Within a collision-limit estimate on ωB97M-V//PBE0-D3(BJ), the gas-phase reaction Si(NEtMe)(OMe)3 → Si(NEtMe)(OMe)2 + OMe (remark: not checked against measurements) is found to have a log10 k$_{∞}$ (s⁻¹), upper bound, 200 °C of -37.2, a log10 k$_{∞}$ (s⁻¹), upper bound, 300 °C of -27.3 and a log10 k$_{∞}$ (s⁻¹), upper bound, 400 °C of -20.4.
the gas-phase reaction GeH2F2 → GeHF2 + H was studied in a collision-limit estimate on ωB97M(2)//PBE0-D3(BJ) (remark: not checked against measurements), where its log10 k$_{∞}$ (s⁻¹), upper bound, 200 °C equals -21.7, its log10 k$_{∞}$ (s⁻¹), upper bound, 300 °C equals -14.9 and its log10 k$_{∞}$ (s⁻¹), upper bound, 400 °C equals -10.1.
the gas-phase reaction TeCl → Te + Cl was studied in a collision-limit estimate on PBE0-D3(BJ) (remark: not checked against measurements; spin-orbit coupling is treated only roughly), where its log10 k$_{∞}$ (s⁻¹), upper bound, 200 °C equals -14.9, its log10 k$_{∞}$ (s⁻¹), upper bound, 300 °C equals -9.7 and its log10 k$_{∞}$ (s⁻¹), upper bound, 400 °C equals -6.1.
the gas-phase reaction PBr3 → PBr2 + Br was studied in a collision-limit estimate on PBE0-D3(BJ) (remark: not checked against measurements), where its log10 k$_{∞}$ (s⁻¹), upper bound, 200 °C equals -10.5, its log10 k$_{∞}$ (s⁻¹), upper bound, 300 °C equals -5.7 and its log10 k$_{∞}$ (s⁻¹), upper bound, 400 °C equals -2.4.
the gas-phase reaction Si(NMe2)3(OSiMe3) → Si(NMe2)3 + OSiMe3 was studied in a collision-limit estimate on ωB97M(2)//PBE0-D3(BJ) (remark: not checked against measurements), where its log10 k$_{∞}$ (s⁻¹), upper bound, 200 °C equals -44.2, its log10 k$_{∞}$ (s⁻¹), upper bound, 300 °C equals -32.8 and its log10 k$_{∞}$ (s⁻¹), upper bound, 400 °C equals -24.8.
Within a collision-limit estimate on CCSD(T)//PBE0-D3(BJ), the gas-phase reaction Cu(hfac)(NMe3) → Cu(hfac) + NMe3 (hfac: hexafluoroacetylacetonato) (remark: not checked against measurements) is found to have a log10 k$_{∞}$ (s⁻¹), upper bound, 200 °C of 0.2, a log10 k$_{∞}$ (s⁻¹), upper bound, 300 °C of 3.4 and a log10 k$_{∞}$ (s⁻¹), upper bound, 400 °C of 5.7.
the gas-phase reaction SiH2Me2 → SiHMe2 + H was studied in a collision-limit estimate on CCSD(T)//PBE0-D3(BJ) (remark: not checked against measurements), where its log10 k$_{∞}$ (s⁻¹), upper bound, 200 °C equals -26.0, its log10 k$_{∞}$ (s⁻¹), upper bound, 300 °C equals -18.5 and its log10 k$_{∞}$ (s⁻¹), upper bound, 400 °C equals -13.2.
Within a collision-limit estimate on ωB97M(2)//PBE0-D3(BJ), the gas-phase reaction CrBr → Cr + Br (remark: not checked against measurements) is found to have a log10 k$_{∞}$ (s⁻¹), upper bound, 200 °C of -21.9, a log10 k$_{∞}$ (s⁻¹), upper bound, 300 °C of -15.6 and a log10 k$_{∞}$ (s⁻¹), upper bound, 400 °C of -11.1.
Within a collision-limit estimate on r²SCAN-D4//PBE0-D3(BJ), the gas-phase reaction SbMe2F → SbMe2 + F (remark: not checked against measurements) is found to have a log10 k$_{∞}$ (s⁻¹), upper bound, 200 °C of -33.6, a log10 k$_{∞}$ (s⁻¹), upper bound, 300 °C of -24.8 and a log10 k$_{∞}$ (s⁻¹), upper bound, 400 °C of -18.6.
the gas-phase reaction NbO(NMe2)3 → NbO(NMe2)2 + NMe2 was studied in a collision-limit estimate on ωB97M(2)//PBE0-D3(BJ) (remark: not checked against measurements), where its log10 k$_{∞}$ (s⁻¹), upper bound, 200 °C equals -19.0, its log10 k$_{∞}$ (s⁻¹), upper bound, 300 °C equals -12.3 and its log10 k$_{∞}$ (s⁻¹), upper bound, 400 °C equals -7.5.
Within a collision-limit estimate on r²SCAN-D4//PBE0-D3(BJ), the gas-phase reaction SiH3(NSi2H6) → SiH3 + NSi2H6 (NSi2H6: disilylamido) (remark: not checked against measurements) is found to have a log10 k$_{∞}$ (s⁻¹), upper bound, 200 °C of -26.9, a log10 k$_{∞}$ (s⁻¹), upper bound, 300 °C of -18.9 and a log10 k$_{∞}$ (s⁻¹), upper bound, 400 °C of -13.3.
the gas-phase reaction LaCp2(NCO) → LaCp2 + NCO was studied in a collision-limit estimate on ωB97M-V//PBE0-D3(BJ) (remark: not checked against measurements), where its log10 k$_{∞}$ (s⁻¹), upper bound, 200 °C equals -40.3, its log10 k$_{∞}$ (s⁻¹), upper bound, 300 °C equals -30.2 and its log10 k$_{∞}$ (s⁻¹), upper bound, 400 °C equals -23.2.